Crystal  Method  Remark  Result
reaction SiBr3* → SiBr2* + Br* on Si-terminated ZrSi2(021) (axes c < a < b)  optB88-vdW//rev-vdW-DF2  the same calculation in rev-vdW-DF2 missed its lab check; no saddle was found on the path  peak energy of the proposed reaction pathway with respect to the adsorbed reactant 0.30 eV
AlHF* dissociation to AlF* + H* on the (110) face of the γ phase of TiAl, Al-terminated  optB88-vdW//rev-vdW-DF2  the same calculation in rev-vdW-DF2 missed its lab check; no saddle was found on the path  peak energy of the proposed reaction pathway with respect to the adsorbed reactant 0.24 eV
decomposition of the HBr adsorbate to Br and H adatoms on silicon-terminated Mo5Si3(110)  r2SCAN+rVV10//rev-vdW-DF2  the same calculation in rev-vdW-DF2 missed its lab check; no saddle was found on the path  peak energy of the proposed reaction pathway with respect to the adsorbed reactant 0.00 eV; maximum energy along the proposed reaction path, relative to the gas-phase reactant -0.31 eV
elementary step AlHF2* + * → AlF2* + H* on Ir(111)  r2SCAN+rVV10//rev-vdW-DF2  the same calculation in rev-vdW-DF2 missed its lab check; a bond is so stretched that an adsorbate may be little more than its pieces; no saddle was found on the path  peak energy of the proposed reaction pathway with respect to the adsorbed reactant 0.23 eV